First-principles data

PET-OMAD-S (machine-learned potential) predicts that a (001)-oriented rock salt sodium chloride surface (Fm-3m, #225) (14.0 Å film) has an E_surf of 0.17 J m⁻². Measurements on it find a surface energy of 0.3 J/m² ((001) face, extrapolated to 0 K, cleavage or contact angle).